Compound  Space group  System  Functional  Remark  Lattice thermal conductivity at 300 K with defect scattering from the mass difference only [W/(m·K)]  LTC at 300 K with the defect modelled solely by changes in interatomic force constants [W/(m·K)]
cubic BAs  F4̄3m  Cl substituting for As, q = +2, n_def = 1 × 10²⁰ cm⁻³, no scattering by free carriers  HSE06 (partly with r2SCAN force constants) + T-matrix and Boltzmann transport  the same calculation in r2SCAN missed its lab check on dopants that give free carriers; from a small supercell, whose images affect the defect strongly; rough, as an atom is too loosely held to be harmonic  299  99.6